At the r2SCAN shifted to the HSE06 gap level, Zn₂GeSiP₄ (No. 82) shows a refractive index perpendicular to the c axis at 589 nm of 3.43 and a refractive index n in the crystallographic c direction at λ = 589 nm of 3.48.